{"formula": "monoclinic ordered In0.8Al0.2As0.8Sb0.2", "sg": "Cm", "case": "neutral native Sb interstitial, 30 atoms per supercell, pure elements as reference", "xc": "PET-OMat-S (machine-learned potential)", "formation energy [eV]": 2.83}
{"formula": "Ta2W2GeSi7", "sg": "Cm", "case": "neutral Si vacancy (site 4 of 7), 36-atom cell, from the pure elements", "xc": "r²SCAN", "formation energy [eV]": 2.49}
{"formula": "hexagonal ordered Ta0.5Nb0.5N", "sg": "P-6m2", "case": "neutral native N interstitial, 32 atoms per supercell, pure elements as reference", "xc": "PET-OMAD-S (machine-learned potential)", "formation energy [eV]": 3.99}
{"formula": "trigonal Cd3SeTe2", "sg": "P3m1", "case": "neutral Te on the Se site (site 2 of 2), 36 atoms per supercell, pure elements as reference", "xc": "SevenNet-l3i5 (machine-learned potential)", "formation energy [eV]": 0.26}
{"formula": "BiSbTe3", "case": "neutral Te vacancy (next to 2 Bi and 1 Sb) in a sheet, 20 atoms per supercell, pure elements as reference", "xc": "PET-OMAD-S (machine-learned potential)", "formation energy [eV]": 1.25}
{"formula": "IrPtSi2", "sg": "Cm", "case": "neutral Ir vacancy (site 3 of 3), 32-atom cell, from the pure elements", "xc": "PBE", "remark": "doubtful: it includes the strain energy of another functional's geometry", "formation energy [eV]": 2.39}
{"formula": "hexagonal ZnKP", "sg": "P6_3/mmc", "case": "neutral Zn vacancy, (0001) biaxial strain ε = -1%, 24-atom cell, relative to the pure elements", "xc": "PBE", "formation energy [eV]": 2.12}
{"formula": "tetragonal Ga2S2Te", "sg": "I4_1md", "case": "neutral native Ga interstitial, 30 atoms per supercell, pure elements as reference", "xc": "r²SCAN", "remark": "doubtful: it includes the strain energy of another functional's geometry", "formation energy [eV]": 2.51}
{"formula": "cubic Re2TaTi", "sg": "Fm-3m", "case": "neutral Ti vacancy, 32 atoms per supercell, pure elements as reference", "xc": "PBE", "formation energy [eV]": 5.64}
{"formula": "cubic NbHf3N4", "sg": "Pm-3m", "case": "neutral N vacancy (next to 6 Hf), 32 atoms per supercell, pure elements as reference", "xc": "PET-MAD-S 1.6 (machine-learned potential)", "formation energy [eV]": 3.17}
{"formula": "triclinic Ge11Si", "sg": "P1", "case": "neutral Ge vacancy (site 3 of 11), 24-atom simulation cell, Si-rich chemical potentials", "xc": "r²SCAN", "remark": "doubtful: it includes the strain energy of another functional's geometry", "formation energy [eV]": 3.20}
{"formula": "orthorhombic ordered Ta0.5Nb0.5MoAl6", "sg": "Pmmm", "case": "neutral Al on the Mo site, 32 atoms per supercell, pure elements as reference", "xc": "PET-OMat-S (machine-learned potential)", "formation energy [eV]": 1.74}
{"formula": "tetragonal SnSi2Ge3", "sg": "I-4m2", "case": "neutral Si vacancy, (001) biaxial strain ε = +1%, 54-atom cell, relative to the pure elements", "xc": "r²SCAN", "remark": "doubtful", "formation energy [eV]": 2.20}
{"formula": "tetragonal InLiTe2", "sg": "P4/mmm", "case": "neutral Te vacancy (next to 2 In and 4 Li), 32 atoms per supercell, pure elements as reference", "xc": "PBE", "remark": "doubtful: it includes the strain energy of another functional's geometry", "formation energy [eV]": 0.02}
{"formula": "orthorhombic ordered W0.75Mo0.25Ge0.25Si1.75", "sg": "Pmm2", "case": "neutral Si vacancy (site 4 of 5), 24 atoms per supercell, pure elements as reference", "xc": "r²SCAN", "formation energy [eV]": 2.75}
{"formula": "orthorhombic ordered Hf0.75Zr0.25O2", "sg": "Pmm2", "case": "neutral O vacancy (site 3 of 6), 24 atoms per supercell, pure elements as reference", "xc": "r²SCAN", "formation energy [eV]": 6.41}
{"formula": "trigonal GaBP2", "sg": "P3m1", "case": "neutral B on the P site (next to 3 B and 1 Ga), 36 atoms per supercell, pure elements as reference", "xc": "LDA", "remark": "doubtful: it includes the strain energy of another functional's geometry", "formation energy [eV]": 2.29}
{"formula": "Na2Re2AsP", "sg": "P4mm", "case": "neutral Na vacancy (next to 1 As, 4 Na, 4 P and 4 Re), under +3% of biaxial strain in the (001) plane, 24-atom cell, from the pure elements", "xc": "PET-OMAD-S (machine-learned potential)", "formation energy [eV]": 1.01}
{"formula": "RuIrO4", "sg": "P-421m", "case": "neutral O vacancy (next to 2 Ir and 1 Ru), 24-atom cell, from the pure elements", "xc": "r²SCAN", "formation energy [eV]": 3.70}
{"formula": "Cu2Sb-type AlMnGe", "case": "neutral Al vacancy, 24 atoms per supercell, pure elements as reference", "xc": "PBEsol", "formation energy [eV]": 1.44}
{"formula": "In2Ga3AlN6", "sg": "Cm", "case": "neutral Al interstitial, 36-atom cell, from the pure elements", "xc": "PBE", "formation energy [eV]": 5.28}
{"formula": "tetragonal Al2GaMn2Ge", "sg": "P4mm", "case": "neutral Mn vacancy, 24 atoms per supercell, pure elements as reference", "xc": "MACE-MPA-0 (machine-learned potential)", "formation energy [eV]": 1.16}
{"formula": "trigonal TiNbTaN3", "sg": "P3", "case": "neutral Ta vacancy, 36 atoms per supercell, pure elements as reference", "xc": "PBEsol", "formation energy [eV]": 5.96}
{"formula": "orthorhombic ZnMg2O3", "sg": "Immm", "case": "neutral O vacancy (site 2 of 2), biaxially strained by +1.5% in the (001) plane ({110} in cubic notation), cell of 30 atoms, elemental reference states", "xc": "PBE+D3(BJ)", "remark": "doubtful: it includes the strain energy of another functional's geometry", "formation energy [eV]": 6.04}